First-principles data

formula, space group, case, method, result
La6As5Te(131) surface, "C2/m, #12", "top layer La6As5Te, then La", r²SCAN+rVV10, outward displacement of the outermost As atoms relative to the slab centre -0.03 Å; outward displacement of the outermost Te atoms relative to the slab centre 0.27 Å
CoNiAs4(110) surface, "P2/m, #10", "top layer 2 As, then CoNi", r²SCAN, outward displacement of the outermost As atoms relative to the slab centre -0.20 Å
Ta3Nb5, P4/mmm, "(110) surface, ending in Ta3Nb5 over Ta3Nb5", r²SCAN, outward displacement of the outermost Ta atoms relative to the slab centre -0.18 Å; outward displacement of the outermost Nb atoms relative to the slab centre -0.07 Å
BeAs2(110) surface, "C2/c, #15", "top layer 2 As, then BeAs", r²SCAN, outward displacement of the outermost As atoms relative to the slab centre 0.17 Å
InSiSe3(001) surface, "C2/m, #12", "top layer Se, then Si", r²SCAN+rVV10, outward displacement of the outermost Se atoms relative to the slab centre 0.01 Å
Ba3Sb2O, Pbam, "(110) surface, ending in Ba over O", r²SCAN+rVV10, outward displacement of the outermost Ba atoms relative to the slab centre 0.11 Å
La2Sc2Sn2O(101) surface, "I4/mmm, #139", "top layer half a layer of ScO, then La", r²SCAN, outward displacement of the outermost Sc atoms relative to the slab centre -0.16 Å; outward displacement of the outermost O atoms relative to the slab centre -0.26 Å
CaRhIn4(001) surface, "Pmma, #51", "top layer Ca, then 2 In", r²SCAN, outward displacement of the outermost Ca atoms relative to the slab centre -0.18 Å
RbV3O8(011) surface, "P21/m, #11", "top layer O, then O and O", r²SCAN, outward displacement of the outermost O atoms relative to the slab centre 0.06 Å
ThAu(010) surface, "Cmcm, #63", "top layer Th, then Au", r²SCAN, outward displacement of the outermost Th atoms relative to the slab centre -0.19 Å
Ba4SrCa4(101) surface, "I4/mmm, #139", "top layer 2 Ca, then Ba", r²SCAN, outward displacement of the outermost Ca atoms relative to the slab centre -0.35 Å
Nb3In, Pm-3n, "(211) surface, ending in Nb over NbIn", r²SCAN, outward displacement of the outermost Nb atoms relative to the slab centre -0.33 Å
BaGaAlSe4(110) surface, "P4/nbm, #125", "top layer half a layer of Ba, then Se", r²SCAN+rVV10, outward displacement of the outermost Ba atoms relative to the slab centre -0.49 Å
beta-PtI2(100) surface, -, "top layer I, then Pt, I and I", r²SCAN+rVV10, outward displacement of the outermost I atoms relative to the slab centre 0.00 Å
CaIn5O8(110) surface, "F-43m, #216", "top layer half a layer of O, then half a layer of In, half a layer of O and CaIn3O4", r²SCAN, outward displacement of the outermost O atoms relative to the slab centre -0.75 Å
cubic K3Sb(110) surface, "Fm-3m, #225", "top layer K3Sb, then K3Sb", r²SCAN+rVV10, outward displacement of the outermost Sb atoms relative to the slab centre -0.21 Å